DFT results

Sc5SiSe5 [C2/m] by r²SCAN+rVV10 → density 4.50 g/cm3, formation energy ΔE_cp relative to the most competing phases 3 meV/atom, E_coh 5.35 eV atom⁻¹, DOS at E_F 0.22 per eV per atom
Zr2AlSe2 [I4/mmm] by r²SCAN+rVV10 → density 6.04 g/cm3, formation energy ΔE_cp relative to the most competing phases 329 meV/atom, E_coh 5.20 eV atom⁻¹, DOS at E_F 0.64 per eV per atom
Nb4CuLa8Na3O24 [P-1] by r²SCAN → density 6.05 g/cm3, formation energy ΔE_cp relative to the most competing phases 26 meV/atom, E_coh 6.51 eV atom⁻¹
Hf4KN5 [R-3m] by GGA-PBEsol → density 10.77 g/cm3, formation energy ΔE_cp relative to the most competing phases 15 meV/atom, DOS at E_F 0.18 per eV per atom
Nb12K4O19 [I4/mmm] by r²SCAN → density 5.54 g/cm3, formation energy ΔE_cp relative to the most competing phases 24 meV/atom, E_coh 6.30 eV atom⁻¹, DOS at E_F 0.26 per eV per atom
alpha-Ti3SiC2 by r²SCAN → density 4.51 g/cm3, formation energy ΔE_cp relative to the most competing phases -9 meV/atom, E_coh 6.59 eV atom⁻¹, DOS at E_F 0.36 per eV per atom; vs measured: density = 4.52 g/cm³ (theoretical (X-ray) density)
Al8HgIr9 [P4/nmm] by r²SCAN → density 14.25 g/cm3, formation energy ΔE_cp relative to the most competing phases 38 meV/atom, E_coh 6.06 eV atom⁻¹, DOS at E_F 0.19 per eV per atom
Co4TaZr [F-43m] by r²SCAN → density 10.52 g/cm3, formation energy ΔE_cp relative to the most competing phases 96 meV/atom, E_coh 5.54 eV atom⁻¹, DOS at E_F 0.82 per eV per atom